Computed values

## clean (0001) surface of ruthenium, reaction [C4H7O]* + Ru(chd)(CO)3 → [C4H7O]Ru(chd)(CO)2* + CO (Ru(chd)(CO)3 = tricarbonyl(1,3-cyclohexadiene)ruthenium) at a full inhibitor layer of butanal (bound by butanal → C4H7O* + ½ H2; 3.8 per nm²), supercell area 1.57 nm², p$_{gas}$ = 10 Pa
transition-state theory on rev-vdW-DF2//r2SCAN+rVV10 results
remark: not checked against measurements; an unconfirmed saddle; with estimated vibrations
decadic logarithm of the rate coefficient in s⁻¹ for reaction out of the adsorbed state at 250 °C: -14.0

## clean TiN(100), reaction MoO2Cl2 → MoO2Cl* + Cl* at a full inhibitor layer of HCOOH (bound by HCOOH → CHO2* + ½ H2; 5.6 per nm²), supercell area 1.78 nm², p$_{gas}$ = 10 Pa
transition-state theory on optB88-vdW//r2SCAN+rVV10 results
remark: not checked against measurements; from a constrained structure, not a true saddle; the inhibitors move aside, over an unknown barrier; with estimated vibrations
decadic logarithm of the rate coefficient in s⁻¹ for reaction out of the adsorbed state at 400 °C: -3.1

## dried amorphous SiO2, with strained, exposed Si and 1.4 free OH per nm², reaction [C4H9S]* + Hf(NMe2)4 → NMe2* + [C4H9S]Hf(NMe2)3 (Hf(NMe2)4 = tetrakis(dimethylamido)hafnium) at a full inhibitor layer of butanethiol (bound by BuSH → C4H9S* + H*; 0.7 per nm²), 1.45 nm² cell, gas at 10 Pa
transition-state theory on ωB97M-V//r2SCAN+rVV10 results
remark: not checked against measurements; an unconfirmed saddle; one patch of a glass that a learned potential made; the slab has a lower form; with estimated vibrations
decadic logarithm of the rate coefficient in s⁻¹ for reaction out of the adsorbed state at 250 °C: -4.6

## amorphous Si3N4 with 4.3 NH2 and 4.3 NH per nm², reaction N-[C2H6ClSi]* + MoO2Cl2 → N-MoOCl2(O[C2H6ClSi])* at a full inhibitor layer of dichlorodimethylsilane (bound by SiMe2Cl2 + H* → SiC2H6Cl* + HCl; 2.6 per nm²), 1.16 nm² cell, gas at 10 Pa
transition-state theory on optB88-vdW//r2SCAN+rVV10 results
remark: not checked against measurements; an unconfirmed saddle; its edge-sharing tetrahedra may be unusually reactive; one patch of a glass that a learned potential made; the slab has a lower form; with estimated vibrations
decadic logarithm of the rate coefficient in s⁻¹ for reaction out of the adsorbed state at 400 °C: -3.8

## amorphous Al$_{2}$O$_{3}$ with 7.2 OH per 100 Å² of surface, reaction [C4H4N]* + MoCl5 → Cl* + [C4H4N]MoCl4 at a full inhibitor layer of pyrrole (bound by pyrrole + OH* → C4H4N* + H2O; 2.7 per nm²), supercell area 1.11 nm², p$_{gas}$ = 10 Pa
transition-state theory on rev-vdW-DF2//r2SCAN+rVV10 results
remark: not checked against measurements; from a constrained structure, not a true saddle; one patch of a glass that a learned potential made; the slab has a lower form; with estimated vibrations
decadic logarithm of the rate coefficient in s⁻¹ for reaction out of the adsorbed state at 400 °C: 0.4

## clean (110) surface of molybdenum, reaction Mo(CO)6 → Mo(CO)5* + CO* at a full inhibitor layer of butylphosphonic acid (bound by BuPO3H2 → PC4H10O3* + ½ H2; 5.9 per nm²), supercell area 1.54 nm², p$_{gas}$ = 10 Pa
transition-state theory on rev-vdW-DF2//r2SCAN+rVV10 results
remark: not checked against measurements; a surface atom is drawn up, over an unknown barrier; from a constrained structure, not a true saddle; its electronic state is in doubt; the inhibitors move aside, over an unknown barrier; with estimated vibrations
decadic logarithm of the rate coefficient in s⁻¹ for reaction out of the adsorbed state at 250 °C: -64.1

## clean (110) surface of tungsten, reaction Ta(NtBu)(NMe2)3 → Ta(NMe2)3* + NtBu* (Ta(NtBu)(NMe2)3 = (tert-butylimido)tris(dimethylamido)tantalum), supercell area 1.13 nm², p$_{gas}$ = 10 Pa
transition-state theory on optB88-vdW//r2SCAN+rVV10 results
remark: r2SCAN+rVV10 missed its lab check on sticking probabilities; crowded by its periodic images; with estimated vibrations
decadic logarithm of the rate coefficient in s⁻¹ for reaction out of the adsorbed state at 250 °C: 5.4

## amorphous HfO$_{2}$ with 6.7 OH per 100 Å² of surface, reaction O-H* + HfI4 → O-HfI3* + HI at a full inhibitor layer of butylphosphonic acid (bound by BuPO3H2 + OH* → PC4H10O3* + H2O; 3.3 per nm²), less one molecule per cell,, supercell area 1.19 nm², p$_{gas}$ = 10 Pa
transition-state theory on ωB97M-V//r2SCAN+rVV10 results
remark: not checked against measurements; from a constrained structure, not a true saddle; one patch of a glass that a learned potential made; the products lie above the transition state; with estimated vibrations
decadic logarithm of the rate coefficient in s⁻¹ for reaction out of the adsorbed state at 250 °C: 2.2

## hydroxylated monoclinic ZrO2(-111), with 4.5 bridging OH per nm², reaction MoCl5 → MoCl4* + Cl* at a full inhibitor layer of (dimethylamino)trimethylsilane (bound by SiMe3(NMe2) + H* → SiC3H9* + C2H7N; 3.0 per nm²), less one molecule per cell,, 1.33 nm² cell, gas at 10 Pa
transition-state theory on optB88-vdW//r2SCAN+rVV10 results
remark: not checked against measurements; with estimated vibrations
decadic logarithm of the rate coefficient in s⁻¹ for reaction out of the adsorbed state at 400 °C: 9.3

## Si(100)-(2×1) with two Cl per dimer, one on each dimer atom, reaction BuSH → SBu* + H* (by S-H scission, opening one of the surface's Si-Si bonds; BuSH = butanethiol), supercell area 1.18 nm², p$_{gas}$ = 10 Pa
transition-state theory on HSE06-D3(BJ)//r2SCAN+rVV10 results
remark: r2SCAN+rVV10 missed its lab check on sticking probabilities; with estimated vibrations
decadic logarithm of the rate coefficient in s⁻¹ for reaction out of the adsorbed state at 250 °C: -3.0

## W native oxide, modeled as a-WO$_{3}$ with 4.1 OH/nm², reaction O-[C5H13O2Si]* + Ru(EtCp)2 → O-Ru(EtCp)* + [C5H13O2Si]EtCp (Ru(EtCp)2 = bis(ethylcyclopentadienyl)ruthenium) at a full inhibitor layer of trimethoxy(propyl)silane (bound by Si(nPr)(OMe)3 + H* → SiC5H13O2* + CH4O; 2.0 per nm²), supercell area 1.46 nm², p$_{gas}$ = 10 Pa
transition-state theory on optB88-vdW//r2SCAN+rVV10 results
remark: not checked against measurements; a structure isn't fully relaxed; from a constrained structure, not a true saddle; one patch of a glass that a learned potential made; with estimated vibrations
decadic logarithm of the rate coefficient in s⁻¹ for reaction out of the adsorbed state at 250 °C: -43.2

## amorphous Ta$_{2}$O$_{5}$ with 4.7 OH per 100 Å² of surface, reaction O-[C3H9Si]* + HfCl4 → O-HfCl3* + [C3H9Si]Cl at a full inhibitor layer of (dimethylamino)trimethylsilane (bound by SiMe3(NMe2) + H* → SiC3H9* + C2H7N; 3.9 per nm²), less one molecule per cell,, supercell area 1.27 nm², p$_{gas}$ = 10 Pa
transition-state theory on rev-vdW-DF2//r2SCAN+rVV10 results
remark: not checked against measurements; one patch of a glass that a learned potential made; the slab has a lower form; with estimated vibrations
decadic logarithm of the rate coefficient in s⁻¹ for reaction out of the adsorbed state at 250 °C: -6.3